HISS run on Sc6InS4 (P21/m, #11) finished: D(E) averaged from about 0.4 eV below to about 0.4 eV above E_F = 0.405 states/eV per atom
rMS-RPBEl run on PbSn2Te3 (Immm, #71), neutral Pb-on-Sn antisite, 30 atoms/cell (remark: doubtful: the cells may differ in a second way, such as a distortion that only some of them made, so their differences needn't come from the stated change) finished: calculated widest gap in the density of states around E_F = 0.258 eV, calculated energy of the lowest unoccupied state relative to the highest occupied state = 0.258 eV
optB86b-vdW run on MgNbRuAl (F-43m, #216), neutral Al-on-Nb antisite, 32 atoms/cell finished: largest single-site spin moment (m_max) = 0.001 μB
SG4 run on Pd7In(100) slab (I4/mmm, #139), slab thickness = 7.8 Å finished: work function φ = 4.82 eV
LAK run on InBi3Te4 (I4/mmm, #139), neutral Te monovacancy (next to 4 Bi and 2 In), 40 atoms/cell (remark: doubtful) finished: D(E) averaged from about 0.4 eV below to about 0.4 eV above E_F = 0.382 states/eV per atom
r²SCAN-L run on Sr2CaPd3Sb4 (C222), Li substituting for Pd (8-fold site), 1 in 9 (remark: doubtful: it includes the strain energy of another functional's geometry) finished: ΔE_sub = -0.32 eV
hybrid DFT (HSE06) run on K2H6SnO6 (R-3) finished: a-axis length = 6.746 Å, cell parameter along the c axis = 12.24 Å [lab value: a = 6.53, c = 12.78 Å (J1_2 type)]
WC run on ordered Mg0.25Zn0.75O, slab cut parallel to the (100) plane, thickness ≈ 11 Å finished: calculated E_gap = 1.34 eV